Calculated properties

Al incorporated on the Zr sublattice in monoclinic ZrO2 in P2_1/c (charge 0, spin 1/2, about C1 symmetry, nucleus: Zr with 7 O at 2.04 to 2.30 Å, 4.77 Å from the atom with the most spin) was studied in PBEsol on HSE06 geometries (remark: a lower, rearranged state exists; the isotropic part lacks core polarization), where its ⁹¹Zr anisotropic hyperfine coupling constant b (A∥ = a + 2b) equals -0.56 MHz.